DFT results

When the [1-11]-oriented step edge on the (110) face of cubic AlRu in No. 221 (unreconstructed, one layer high, from the vicinal (3 2 -1) surface with terraces 6.1 Å wide) is calculated with GGA-PBEsol (remark: the same calculation in r2SCAN+rVV10 missed its lab check), the ledge formation energy per edge repeat unit is 814 meV and the formation energy per unit length of step edge is 157.9 meV/Å.
When the open step along [11-2] on the (111) surface of NiSi2 (fluorite structure, unreconstructed, terrace ending in a whole Si-Ni-Si layer, one layer high, from the vicinal (021) surface with terraces 3.8 Å wide, lowest-energy edge termination in PBEsol at midway chemical potentials, whose least coordinated atom is Si with 6 neighbours, with 1 more Si atom per period than the crystal and its terraces would have) is calculated with RPBE on rescaled PBEsol geometries (remark: the same calculation in r2SCAN+rVV10 missed its lab check), the ledge energy per edge period with μ at the mean of its pure-element bounds is 1008 meV, the step line energy at the midpoint of the chemical potential range bounded by the pure elements is 150.4 meV/Å, the step formation energy per period in the Ni-rich limit (μ_Ni of pure Ni) is 1243 meV and the step formation energy per period in the Si-rich limit (μ_Si of pure Si) is 774 meV.
When the step along [011] on the (100) surface of Rh in Fm-3m (unreconstructed, one layer high, from the vicinal (5 -1 1) surface with terraces 6.7 Å wide) is calculated with LDA on rescaled PBEsol geometries (remark: the same calculation in r2SCAN+rVV10 missed its lab check), the ledge formation energy per edge repeat unit is 242 meV and the formation energy per unit length of step edge is 91.2 meV/Å.
When the [3-31]-oriented step edge on the (110) face of MoSi2 (C11b structure, unreconstructed, one layer high, from the vicinal (2 1 -3) surface with terraces 3.4 Å wide) is calculated with LDA on rescaled PBEsol geometries (remark: the same calculation in r2SCAN+rVV10 missed its lab check), the ledge formation energy per edge repeat unit is 1378 meV and the formation energy per unit length of step edge is 176.9 meV/Å.
When the ledge along [01-1] characteristic of vicinal planes tilted towards (111) from the (211) face of cubic Mo in No. 229 (unreconstructed, one layer high, from the vicinal (433) surface with terraces 6.3 Å wide) is calculated with r²SCAN+rVV10 on rescaled PBEsol geometries (remark: this method missed its lab check; depends on the convention for the terraces' area, here their perpendicular projection), the ledge formation energy per edge repeat unit is 316 meV and the formation energy per unit length of step edge is 71.0 meV/Å.
We ran LDA on rescaled PBEsol geometries on the B step edge (close-packed, triangular microfacet) on the (111) face of CoSi2 (fluorite structure, unreconstructed, terrace ending in a whole Si-Co-Si layer, one layer high, from the vicinal (110) surface with terraces 4.3 Å wide, third lowest-energy edge termination in PBEsol at midway chemical potentials, whose least coordinated atom is Co with 4 neighbours, with 1 fewer Si atom per period than the crystal and its terraces would have) (remark: the same calculation in r2SCAN+rVV10 missed its lab check) and found that its ledge energy per edge period with μ at the mean of its pure-element bounds is 1837 meV, its step line energy at the midpoint of the chemical potential range bounded by the pure elements is 491.4 meV/Å, its step formation energy per period in the Co-rich limit (μ_Co of pure Co) is 1375 meV and its step formation energy per period in the Si-rich limit (μ_Si of pure Si) is 2299 meV.
When the A step (close-packed, with a square microfacet) on the (111) surface of Cu in Fm-3m (unreconstructed, one layer high, from the vicinal (557) surface with terraces 12.4 Å wide) is calculated with LDA on rescaled PBEsol geometries (remark: the same calculation in r2SCAN+rVV10 missed its lab check), the ledge formation energy per edge repeat unit is 334 meV and the formation energy per unit length of step edge is 133.9 meV/Å.
When the step along [1-210] (that of faces tilted towards (10-10)) on the (10-11) surface of Ru in P63/mmc (unreconstructed, terrace ending in a close pair of planes, one layer high, from the vicinal (20-21) surface with terraces 8.5 Å wide, second lowest-energy edge termination in PBEsol, whose least coordinated atom is Ru with 6 neighbours) is calculated with r²SCAN+rVV10 on rescaled PBEsol geometries (remark: this method missed its lab check; run without spin, though a magnetic state lies lower; depends on the convention for the terraces' area, here their perpendicular projection), the ledge formation energy per edge repeat unit is 817 meV and the formation energy per unit length of step edge is 302.6 meV/Å.
We ran r²SCAN+rVV10 on rescaled PBEsol geometries on the [011]-oriented step edge on the (100) face of cubic TiN in No. 225 (unreconstructed, one layer high, from the vicinal (5 -1 1) surface with terraces 7.4 Å wide, second lowest-energy edge termination in PBEsol at midway chemical potentials, whose least coordinated atom is Ti with 3 neighbours, with 0.5 fewer N atoms per period than the crystal and its terraces would have) (remark: this method missed its lab check; a single point with large forces left, so relaxing it would change the energy; run without spin, though a magnetic state lies lower) and found that its ledge energy per edge period with μ at the mean of its pure-element bounds is 1489 meV, its step line energy at the midpoint of the chemical potential range bounded by the pure elements is 497.3 meV/Å, its step formation energy per period in the Ti-rich limit (μ_Ti of pure Ti) is 466 meV and its step formation energy per period in the N-rich limit (μ_N of pure N) is 2512 meV.
When the [1-10]-oriented step edge on the (110) face of cubic AlNi in No. 221 (unreconstructed, one layer high, from the vicinal (3 3 -1) surface with terraces 8.6 Å wide, lowest-energy edge termination in PBEsol at midway chemical potentials, whose least coordinated atom is Al with 7 neighbours, with 0.5 more Al atoms per period than the crystal and its terraces would have) is calculated with RPBE on rescaled PBEsol geometries (remark: the same calculation in r2SCAN+rVV10 missed its lab check), the ledge energy per edge period with μ at the mean of its pure-element bounds is 485 meV, the step line energy at the midpoint of the chemical potential range bounded by the pure elements is 117.7 meV/Å, the step formation energy per period in the Ni-rich limit (μ_Ni of pure Ni) is 807 meV and the step formation energy per period in the Al-rich limit (μ_Al of pure Al) is 163 meV.
When the B step edge (close-packed, triangular microfacet) on the (111) face of cubic Al in No. 225 (unreconstructed, one layer high, from the vicinal (775) surface with terraces 15.6 Å wide) is calculated with r²SCAN+rVV10 on rescaled PBEsol geometries (remark: this method missed its lab check), the ledge formation energy per edge repeat unit is 267 meV and the formation energy per unit length of step edge is 94.9 meV/Å.